At the DFT (r2SCAN) level, a neutral vacant arsenic site (site 1 of 2) in Sc<sub>4</sub>As<sub>2</sub>SeS (P2/m, monoclinic) (32-atom cell, chemical potentials of the pure elements) shows an E<sub>f</sub> of 3.80 eV.

According to AM05, a neutral gallium-on-silicon antisite defect in PtGaSi (P4/nmm, tetragonal) (24-atom cell, chemical potentials of the pure elements) (remark: doubtful: it includes the strain energy of another functional's geometry) has an E<sub>f</sub> of 0.05 eV.

At the DFT (r2SCAN) level, a neutral vacant yttrium site (site 2 of 2) in La<sub>12</sub>Y<sub>3</sub>Sc (P4/mmm, tetragonal) (32-atom cell, chemical potentials of the pure elements) shows an E<sub>f</sub> of 1.22 eV.

At the DFT (r2SCAN) level, a neutral Ir vacancy in Ca3Ir2Ga (R-3c) (24-atom cell, from the pure elements) shows an E<sub>f</sub> of 1.49 eV.